DFT results

| formula | system | theory | remark | result |
|---|---|---|---|---|
| unfunctionalized (10-10) face of ZnO in the wurtzite structure | S atom (in SH; bonded to H, and to 2 Zn of the surface) of reacted H2S (split into SH (on Zn) and H (on O)), coverage 0.75 per nm² | r2SCAN ΔSCF on r2SCAN+rVV10 geometries | its lab check passed, but had no case like this; other products may be lower | S 2p3/2 core ionization energy (relative to the vacuum level of the surface with no adsorbate, calibrated using one experimental peak) 167.65 eV |
| the reaction PH2* → PH* + H* on Al/Ru-terminated RuAl(110) | - | rev-vdW-DF2 | this method missed its lab check; the saddle is mainly another motion than the bond's breaking | forward barrier Ea,fwd, referenced to the adsorbed reactant 0.43 eV |
| amorphous oxide of In and Zn in the atomic ratio 1:3 | Zn atom (bonded to 4 O; 3.42 Å from the defect) at an O vacancy holding two H (charge +2; as one H on metal and a hydroxyl; the missing O was bonded to 1 In and 3 Zn; nearest metals In at 1.9 Å, Zn at 2.2 Å, Zn at 2.2 Å, Zn at 2.3 Å and In at 3.3 Å) | HSE06 on r2SCAN geometries | such values missed their lab check; a learned potential made the glass | zinc-67 quadrupolar coupling C_Q 15.7 MHz |
| 4H-silicon carbide | point defect Ta_C, 4H polytype, quasi-cubic (k) C site, charge +3, Ta relaxed off the site, like an interstitial beside a vacancy, no free-carrier scattering, 1e20 defects/cm³ | PBEsol (partly with r2SCAN force constants) + T-matrix and Boltzmann transport | the same calculation in r2SCAN missed its lab check on dopants that give free carriers; the defect's scattering is probably a little low; from a small supercell, whose images affect the defect strongly | lattice thermal conductivity perpendicular to the c axis at room temperature 88.5 W m-1 K-1; lattice thermal conductivity along the c axis at room temperature 84.9 W m-1 K-1 |